- Mo(CH$_{3}$)Cl$_{3}$(ads) → MoCl$_{3}$(ads) + CH$_{3}$(ads) on Mo(111): rev-vdW-DF2 (remark: this method missed its lab check; only an estimate, as no saddle converged; further bonds break past the saddle) reaction barrier measured from the adsorbed reactant 0.00 eV
- bond scission in Si$_{2}$H$_{6}$* yielding SiH$_{3}$SiH$_{2}$* + H* on Si-terminated CoSi$_{2}$(111) after adsorption of an additional 16.1 Si atoms nm⁻², 1.12 nm² cell: optB88-vdW//rev-vdW-DF2 (remark: the same calculation in rev-vdW-DF2 missed its lab check on clean surfaces' barriers) reaction barrier measured from the adsorbed reactant 0.64 eV, activation barrier for the back reaction starting from separately adsorbed products 1.57 eV, apparent activation energy relative to the gas-phase reactant 0.22 eV
- reaction Ru(dmbd)* → Ru(CH3C(CH)C(CH2)CH3)* + H* on Ru(0001), dmbd: 2,3-dimethylbutadiene: rev-vdW-DF2 (remark: this method missed its lab check) reaction barrier measured from the adsorbed reactant 0.38 eV
- the reaction CH3C* → CH3* + C* on Sc/Si-terminated ScSi(010) (axes c < a < b): RPBE//rev-vdW-DF2 reaction barrier measured from the adsorbed reactant 1.46 eV
- the reaction CHOH* → COH* + H* on Ni/Si-terminated NiSi(111): optB88-vdW//rev-vdW-DF2 (remark: the same calculation in rev-vdW-DF2 missed its lab check) reaction barrier measured from the adsorbed reactant 1.00 eV
- NHN* → N$_{2}$* + H* on N/Ti-terminated TiN(100): RPBE//rev-vdW-DF2 (remark: the saddle is mainly another motion than the bond's breaking) reaction barrier measured from the adsorbed reactant 0.45 eV
- the reaction Ni(CH3NC(CH2)NCH3)* → Ni* + CH3NC(CH2)NCH3* on Si-terminated NiSi2(111): RPBE//rev-vdW-DF2 reaction barrier measured from the adsorbed reactant 0.87 eV
- reaction Ru(Me-amd)(CO)* → Ru(Me-amd)* + CO* on Al-terminated RuAl(100), Me-amd: N,N'-dimethylacetamidinate: rev-vdW-DF2 (remark: this method missed its lab check) reaction barrier measured from the adsorbed reactant 2.32 eV
- Al(CH$_{2}$CHCH$_{2}$)Cl* → Al(CH$_{2}$CHCH$_{2}$)* + Cl* on Al/Ir-terminated IrAl(110): RPBE//rev-vdW-DF2 (remark: the top lies below the separated reactants or products) reaction barrier measured from the adsorbed reactant 0.72 eV
- reaction B2* → 2 B* on Al-terminated θ-CuAl2(001): r2SCAN+rVV10//rev-vdW-DF2 (remark: the same calculation in rev-vdW-DF2 missed its lab check; the saddle has no imaginary mode on a rigid slab; the surface itself rearranges; the barrier may be too low, as DFT didn't follow the whole path) reaction barrier measured from the adsorbed reactant 1.05 eV
- the reaction CHCHC* → CCHC* + H* on Al-terminated Al3Ti(110): rev-vdW-DF2 (remark: this method missed its lab check) reaction barrier measured from the adsorbed reactant 1.04 eV
- BBB* → B2* + B* on Ir(111): r2SCAN+rVV10//rev-vdW-DF2 (remark: the same calculation in rev-vdW-DF2 missed its lab check) reaction barrier measured from the adsorbed reactant 0.68 eV
- the reaction BCl3* → BCl2* + Cl* on Rh(111): RPBE//rev-vdW-DF2 reaction barrier measured from the adsorbed reactant 0.02 eV, apparent activation energy relative to the gas-phase reactant -0.02 eV
- transfer of one CH$_{3}$CH(CH$_{2}$)CH$_{3}$ ligand from adsorbed Al(CH$_{3}$CH(CH$_{2}$)CH$_{3}$)2 to the Al/Ni-terminated NiAl(110) surface to leave adsorbed Al(CH$_{3}$CH(CH$_{2}$)CH$_{3}$): rev-vdW-DF2 (remark: this method missed its lab check; the saddle has no imaginary mode on a rigid slab) reaction barrier measured from the adsorbed reactant 0.48 eV
- AlF$_{3}$* → AlF$_{2}$* + F* on Al/Co-terminated CoAl(110): r2SCAN+rVV10//rev-vdW-DF2 (remark: the same calculation in rev-vdW-DF2 missed its lab check; the slab's lower magnetic state isn't used) reaction barrier measured from the adsorbed reactant 0.54 eV, apparent activation energy relative to the gas-phase reactant -1.51 eV
- SiCl$_{2}$F$_{2}$* → SiCl$_{2}$F* + F* on the Si-terminated NbSi$_{2}$(10$\bar{1}$2) surface: optB88-vdW//rev-vdW-DF2 (remark: the same calculation in rev-vdW-DF2 missed its lab check) reaction barrier measured from the adsorbed reactant 0.90 eV, apparent activation energy relative to the gas-phase reactant 0.48 eV